Formula; Symmetry; System; Method; Remark; Calculated min. direct gap [eV]; lab value
ZnHfSb₂; R3m, No. 160; -; HSE06@PBE; -; 1.770; -
Sn₃Se₂Te; P-3m1, No. 164; -; HSE06@PBE; doubtful: the gap is so narrow that the bands may be crossed or inverted; 0.045; -
rock-salt KF (001) surface; -; 10.8 Å thick; PBE0@PBE; -; 7.771; bulk KF (Fm-3m): band gap = 11.0 eV
TiSiC₂; P3m1, No. 156; -; HSE06; -; 1.672; -